DFT results

1. wurtzite AlN [P63mc], interstitial N, charge -1: DFT-r2SCAN Bader atomic charge at a single Al site (distance to defect centre: 3.0 Å) 2.39 e, average Bader charge of 2 N atoms 3.0 Å from the defect center -2.40 e, average Bader charge of 2 N atoms 3.2 Å from the defect center -2.40 e, average Bader charge of 2 Al atoms 3.4 Å from the defect center 2.40 e, average Bader charge of 2 N atoms 3.6 Å from the defect center -2.39 e
2. amorphous Al2O3 with 7.2 OH groups/nm², surface Al atom (bonded to 5 O, and to O of the adsorbate; 3.4 Å below the adsorbate-free surface's top heavy atom) beside intact adsorbed H2O, at a coverage of 0.90/nm²: r²SCAN on r²SCAN+rVV10 geometries (remark: one small patch, and a learned potential made the glass; the surface is metastable, as it has a lower form) ground-state Bader charge of Al 2.52 e, Bader charge of Al with the core hole (hole charge included) 2.99 e
3. Al at an Ta site in a-Cu50Ta50, site-averaged: DFT-r2SCAN (remark: a learned potential made the glass) QTAIM charge of Al 1.00 e, V_Bader(Al) 10.0 Å³, Al magmom 0.0 μ_B, shortest Al–X distance (X = any atom) 2.50 Å
4. amorphous SiO2 with 4.1 OH groups/nm², Al atom (bonded to 3 C, and to O of the surface) of intact adsorbed AlEt3, at a coverage of 0.69/nm²: r²SCAN on r²SCAN+rVV10 geometries (remark: one small patch, and a learned potential made the glass; the surface is metastable, as it has a lower form; at best metastable, as a reacted form is lower) ground-state Bader charge of Al 2.29 e, Bader charge of Al with the core hole (hole charge included) 2.35 e, change in adsorbate Bader electron population from the ground state to the core-hole state (overestimates electron transfer) 0.12
5. clean NiAl(110), surface Al atom (bonded to 6 Ni and 2 Al, and to Cl of the adsorbate; 0.2 Å above the adsorbate-free surface's top heavy atom; one of 4 alike) beside intact adsorbed MoCl5, at a coverage of 1.08/nm²: r²SCAN on r²SCAN+rVV10 geometries (remark: may be in another magnetic state) ground-state Bader charge of Al 1.77 e, Bader charge of Al with the core hole (hole charge included) 0.36 e
6. amorphous Al2SiO5 with one added Al atom, in charge state 0, mean value across supercells: DFT-r2SCAN (remark: a learned potential made the glass) Bader charge of Al at the start of migration 2.05 e, net spin moment at the initial site of the migration path 1 μ_B, minimum Al–neighbour separation at the beginning of the migration path 1.81 Å, elastic strain energy of the glass network at the start of migration 8.47 eV
7. clean RuAl(110), surface Al atom (bonded to 6 Ru and 4 Al, and to Ta of the adsorbate; level with the adsorbate-free surface's top heavy atom) beside intact adsorbed TaF5, at a coverage of 1.00/nm²: r²SCAN on r²SCAN+rVV10 geometries ground-state Bader charge of Al 1.79 e, Bader charge of Al with the core hole (hole charge included) 0.33 e
8. an extra Al atom in amorphous SiO2 with one OH group to six Si, charge +1, mean over cells: DFT-r2SCAN (remark: the glass is a bond-switching model) Bader charge of Al at the start of migration 2.54 e, net spin moment at the initial site of the migration path 0 μ_B, minimum Al–neighbour separation at the beginning of the migration path 1.60 Å, elastic strain energy of the glass network at the start of migration 7.22 eV
9. gaseous trihydrido(trimethylamine)aluminium (AlH3(NMe3)), Al atom (bonded to 3 H and N), molecule in vacuo: r²SCAN on r²SCAN+rVV10 geometries ground-state Bader charge of Al 2.21 e, Bader charge of Al with the core hole (hole charge included) 2.20 e
10. bare Al(111), surface Al atom (bonded to 9 Al, and to Cl of the adsorbate; 0.2 Å above the adsorbate-free surface's top heavy atom) beside reacted SiH2Cl2 (split into ClH2Si (on Al) and Cl (on Al)), coverage 0.91 per nm²: r²SCAN on r²SCAN+rVV10 geometries (remark: other products may be lower) ground-state Bader charge of Al 0.39 e, Bader charge of Al with the core hole (hole charge included) -0.87 e
11. adsorbate-free Mo(110), Al atom (in C2H6Al; bonded to 2 C, and to 3 Mo of the surface) of reacted AlMe2Cl (split into C2H6Al (on Mo) and Cl (on Mo)), at a coverage of 0.89/nm²: r²SCAN on r²SCAN+rVV10 geometries (remark: other products may be lower) ground-state Bader charge of Al 1.64 e, Bader charge of Al with the core hole (hole charge included) 0.82 e, change in adsorbate Bader electron population from the ground state to the core-hole state (overestimates electron transfer) 1.53
12. rhombohedral LaAlO3 [R-3c], interstitial H, charge -1, atom: Al with 6 O at 1.90 to 1.91 Å, 4.7 Å from the defect: DFT-r2SCAN ground-state Bader charge of Al 2.52 e, Bader charge difference Δq of Al (defective minus pristine crystal) 0.00 e
13. cubic TaC [Fm-3m, cubic], interstitial Al (Al(i)) diffusion: DFT-r2SCAN Bader charge on Al at the saddle point 2.30 e, magnetic moment of Al at the transition state 0.0 μ_B, V_rel (saddle point) 21.0 Å³, closest Al-C contact in the saddle-point configuration 1.82 Å, closest Al-Ta contact in the saddle-point configuration 2.18 Å
14. Al on Ta's site in amorphous Ni50Ta50, mean over sites: DFT-r2SCAN (remark: a learned potential made the glass) QTAIM charge of Al 1.32 e, V_Bader(Al) 8.4 Å³, Al magmom 0.0 μ_B, shortest Al–X distance (X = any atom) 2.38 Å
15. trigonal V2N [P-31m, trigonal], interstitial Al (Al(i)) diffusion: DFT-r2SCAN QTAIM charge of Al in the ground-state configuration 0.53 e, magnetic moment of the aluminum atom in the minimum-energy configuration 0.0 μ_B, defect relaxation volume in the ground state 17.3 Å³, shortest Al–V interatomic distance in the most stable configuration 2.19 Å
16. β-Ga2O3, Al–F defect pair (Al(Ga)–F(O)), charge +1, on the Ga site with 6 O at 1.94 to 2.07 Å and the O site with 3 Ga at 1.84 to 1.94 Å, atom: Al with 5 O at 1.85 to 1.98 Å and 1 F at 2.02 Å, part of the defect: DFT-r2SCAN ground-state Bader charge of Al 2.53 e
17. an extra Al atom in amorphous SiO2 of ordinary density, built by bond switching, charge 0, mean over cells: DFT-r2SCAN (remark: the glass is a bond-switching model) Bader charge of Al at the transition state of migration 1.80 e, total spin magnetic moment at the top of the migration barrier 1 μ_B, d_min(Al–X), X = any atom, migration saddle point 1.71 Å, strain energy of the glass at the transition state of migration 8.29 eV
18. cubic Ta [Im-3m, cubic], vacancy-assisted Al migration, substitutional on the Ta site, paired with V_Ta: DFT-r2SCAN Bader charge on Al at the saddle point 0.09 e, magnetic moment of Al at the transition state 0.0 μ_B, V_rel (saddle point) -8.6 Å³, closest Al-Ta contact in the saddle-point configuration 2.78 Å